DFT results

clean ruthenium (10-10) surface, reaction HfCl4 → HfCl4* (between the inhibitors) at a full inhibitor layer of (dimethylamino)trimethylsilane (bound by SiMe3(NMe2) → SiC5H14N* + ½ H2; 2.2 per nm²), surface cell area 0.92 nm², p = 10 Pa
functional: transition-state theory on optB88-vdW//r²SCAN+rVV10
remark: not checked against measurements; from a constrained structure, not a true saddle; its electronic state is in doubt; r2SCAN+rVV10's magnetism here may be an artefact; the top may be a constrained point on the way into the layer; with estimated vibrations
log10 of the net rate per site in s⁻¹, ignoring competing reactions (150 °C): 3.9
log10 of the net rate per site in s⁻¹, ignoring competing reactions (250 °C): 3.3
log10 of the net rate per site in s⁻¹, ignoring competing reactions (350 °C): 2.7

clean tungsten (110) surface, (cyclopentadienyl)tris(dimethylamido)hafnium adsorbed on a full inhibitor layer of butanethiol (bound by BuSH → C4H9S* + ½ H2; 6.1 per nm²), less one molecule per cell,, 1.48 nm² supercell
functional: rev-vdW-DF2//r²SCAN+rVV10
remark: not checked against measurements; the reference layer relaxed to a lower form
molecular adsorption energy (negative if bound): -0.55 eV